{"compound": "hydrogen-passivated Si(100)-2×1 surface with a single H on every dimer atom", "system": "surface Si atom (bonded to H and 2 Si, and to O of the adsorbate; level with the adsorbate-free surface's top heavy atom) beside reacted SOCl2 (split into ClOS (on Si) and Cl (on Si)), adsorption density 0.85 nm⁻²", "method": "HSE06 ΔSCF on r2SCAN+rVV10 geometries", "remark": "its lab check passed, but had no case like this; other products may be lower", "core-level Si 2p3/2 binding energy (from the vacuum level of the adsorbate-free surface, calibrated to one measured line) [eV]": 105.01, "core-level Si 2p3/2 binding-energy shift (relative to the substrate's own line) [eV]": 1.10}
{"compound": "gas-phase reaction Ru(CO)4(thf) → Ru(CO)4 + THF", "system": "thf: tetrahydrofuran", "method": "PBE0-D3(BJ)", "remark": "this method missed its lab check", "bond dissociation enthalpy at 298 K [kJ/mol]": 60.2, "reaction entropy at 298 K and 1 bar [J/(mol K)]": 167}
{"compound": "amorphous HfO2 surface bearing 6.7 OH groups per nm²", "system": "reaction O-H* + MoO2Cl2 → O-MoO2Cl* + HCl at a full inhibitor layer of aniline (bound by aniline + OH* → C6H6N* + H2O; 4.2 per nm²), 1.19 nm² supercell", "method": "r2SCAN+rVV10", "remark": "an unconfirmed saddle; one patch of a glass that a learned potential made", "Bader charge of the reacting O atom at the transition state [e]": -1.06, "Bader charge of the reacting H atom at the transition state [e]": 0.48, "Bader charge of the reacting Mo atom at the transition state [e]": 2.60, "Bader charge of the reacting Cl atom at the transition state [e]": -0.52}
{"compound": "gaseous SiMe2(NMe2)", "system": "name: (dimethylamido)dimethylsilicon", "method": "ωB97M-V//ωB97X-D3(BJ)", "Si 3p share of the extra electron's orbital in the relaxed anion [%]": 60, "Si 3s share of the extra electron's orbital in the relaxed anion [%]": 20, "H 1s share of the extra electron's orbital in the relaxed anion [%]": 7, "C 2p share of the extra electron's orbital in the relaxed anion [%]": 7, "root-mean-square radius of the extra electron's orbital in the relaxed anion [Å]": 1.9}
{"compound": "amorphous-phase Al2O3, θ(F) = 7.2 nm⁻²", "system": "reaction Al* + 3 F* + SiCl4(g) → Al vacancy + AlF2Cl(g) + SiFCl3(g) at a top Al atom (originally bonded to 2 O and 2 F), 1.11 nm² surface cell", "method": "RPBE//r2SCAN+rVV10", "remark": "r2SCAN+rVV10 missed its lab check on which materials etch; one patch of a glass that a learned potential made; the surface is metastable, as it has a lower form", "overall reaction energy per atom removed [eV]": 1.49}
{"compound": "isolated iridium adatom on the (0001) surface of titanium subjected to 3% tensile biaxial strain", "method": "r2SCAN+rVV10", "remark": "not checked against measurements", "hopping diffusion barrier in the easiest direction [eV]": 0.197}
{"compound": "gas-phase dissociative ionization e⁻ + Hf(OMe)4(OH2) → Hf(OMe)4⁺ + H2O + 2 e⁻", "method": "PBE0-D3(BJ)//ωB97X-D3(BJ)", "remark": "not checked against measurements", "thermochemical threshold energy at 0 K [eV]": 9.31}
{"compound": "isolated Li⁰–Ru⁰ atom pair", "system": "head-on approach along the lowest potential curve found, at the stated c.m. energy", "method": "scalar-relativistic PBE0", "remark": "not checked against measurements", "distance of closest approach (at 1000 eV) [Å]": 0.3198, "distance of closest approach (at 3000 eV) [Å]": 0.1861}
{"compound": "amorphous InGaZnO4 of low density (5.53 g/cm³)", "system": "O atom (bonded to 2 In and 1 Ga at 1.88 to 2.09 Å), defect-free, quenched sample 6", "method": "HSE06 on r2SCAN geometries", "remark": "such values missed their lab check; a learned potential made the glass", "quadrupole coupling C_Q of ¹⁷O [MHz]": 5.37}
{"compound": "Sn–O bond rupture upon OH⁻ attack on the Sn-silicate model compound Sn(OH)3-OSi(OH)3 in aqueous media", "system": "reactants plus 3 explicit H2O, etchant conc. 1 M, hydrolysis route", "method": "r2SCAN-D4/SMD//B3LYP-D4", "remark": "this method missed its lab check; no saddle was found, so a constrained structure stands in for it; includes the metal's uptake of water; the metal may hold too few waters; forms with a further bridge, which can be much lower, were left out", "Gibbs energy of the transition state relative to the separated reactants (Sn-O breaks, 25 °C) [kJ/mol]": -74.6}
{"compound": "a shorted capacitor of wurtzite Al0.67Sc0.33N (0001) between Ti-ended TiC(111) electrodes", "system": "8 cation planes thick, ordered alloy with zigzag chains of the rarer cation, rock-salt TiC strained to fit the film, abrupt single-domain model, at the interface that the polarization points away from", "method": "r2SCAN+rVV10", "remark": "not checked against measurements; the electrode is strained by up to 7.1%", "areal density of contacts from the film's Al to the electrode's Ti [per nm²]": 21.7, "shortest length of contacts from the film's Al to the electrode's Ti [Å]": 3.19, "mean length of contacts from the film's Al to the electrode's Ti [Å]": 3.19}
{"compound": "monoclinic HfO2, space group P21/c, with Lu on 12.5% and Ta on 12.5% of cation sites", "system": "0 GPa, Hf24Lu4Ta4O64 quasirandom supercell, single configuration", "method": "r2SCAN+rVV10", "mean static permittivity (at fixed strain)": 18.1, "lowest principal static permittivity (at fixed strain)": 14.7, "middle principal static permittivity (at fixed strain)": 18.9, "highest principal static permittivity (at fixed strain)": 20.7}